Within r2SCAN meta-GGA, trigonal ZnLiNaO2 [P3m1] (uniaxial [0001] strain of -3.6%) is found to have an electron effective mass m* of 0.31 m₀.